PBE run on ordered Sn0.6Ge0.2Si0.2 (space group #160) finished: volume per atom = 30 Å^3/atom
PET-OMat-S (machine-learned potential) run on B2 CuZr finished: volume per atom = 17 Å^3/atom